First-principles data

Cr₃Ir₂Au₂ intermetallic (P2/m), (001) surface by r2SCAN -> surface formation energy 0.97 J/m²